Calculated properties

compound & space group & case & method & remark & result & experiment \\
\hline
Ba$_{2}$BiNbO$_{6}$ & #148 & +2% (0001) biaxial strain & DFT (r2SCAN) & doubtful: two programs disagree under PBEsol & softest optical mode frequency at q = 0 (negative if unstable) -92.02 1/cm & - \\
YTaGe & P4/nmm & on the lattice of YZrGe & DFT (r2SCAN) & - & phonon resistivity ρ$_{ph}$ perpendicular to c at T = 300 K 67.78 micro-ohm cm; c-axis electron-phonon resistivity at 300 K 187.6 micro-ohm cm; electron-phonon coupling strength λ 0.548; electron MFP at 300 K 2.793 nm & - \\
CaGa4O7 & C2/c & - & WC & doubtful: it includes the strain energy of another functional's geometry & formation enthalpy -2.0 eV per atom & - \\
LaYPtCu & #38 & - & HSEsol & - & volume 23 Å³/atom & - \\
Ba$_{2}$SrMgS$_{4}$ & #10 & - & evGW@r²SCAN & - & calculated bandgap 3.8 eV & - \\
Pd$_{4}$Se$_{3}$S$_{5}$ & #156 & - & rVV10 & - & mean density of states in a window of roughly ±0.4 eV centred on E$_{F}$ 0.387 states/eV per atom; G$_{VRH}$ 28.10 GPa; polycrystalline Young's modulus (Hill) 73.12 GPa; Γ-point frequency of the computational cell's topmost phonon branch 291.4 1/cm; mixing enthalpy with respect to P$\bar{3}$m1 PdSe$_{2}$ and P$\bar{3}$m1 PdS$_{2}$ 3.124 meV atom⁻¹; Poisson's ratio (Voigt–Reuss–Hill average) 0.301 & - \\
HfNbSe$_{3}$Te & #156 & - & LDA+SOC & - & mean density of states in a window of roughly ±0.2 eV centred on E$_{F}$ 0.555 states/eV per atom & - \\
TiZn & #123 & - & DFT (r2SCAN) & - & resistivity–mean free path product in the basal plane 7.853 10⁻¹⁶ Ω m²; c-axis resistivity scaling figure of merit (ρ$_{0λ}$) 13.10 10⁻¹⁶ Ω m² & - \\
Rb3YBr6 & R-3 & - & DFT-PBEsol & - & volume 40 Å³/atom & - \\
LuGeS & #129 & - & rMS-RPBEl & - & calculated bandgap 0.0 eV & - \\
GeSi4C5 & I-4m2 & - & DFT-PBEsol & - & calculated bandgap 1.3 eV & - \\
Rb4RhO4 & C2/m & - & DFT-PBEsol & without LO-TO splitting & ω$_{max}$(Γ) 643 1/cm & - \\
CuZnHgBSe$_{4}$ & #82 & lattice parameters set to CuZnHgBS$_{4}$ values & DFT (r2SCAN) & - & average nearest-neighbor distance 2.135 angstrom; mean distance between the Se site and its first-shell neighbors 1.988 angstrom & - \\
BaTiAs2 & P63/mmc & +3.6% biaxial strain in the (0001) plane, other dimensions held & DFT (r2SCAN) & - & softest optical mode frequency at q = 0 (negative if unstable) 57.96 1/cm & - \\
aluminum antimonide & - & - & RPA@r²SCAN & - & formation enthalpy -0.3 eV per atom & formation enthalpy -50.2 kJ/mol (zincblende, 300 K) \\
LiBrF$_{2}$ & #194 & - & RPA@r²SCAN & - & formation enthalpy -1.8 eV per atom & - \\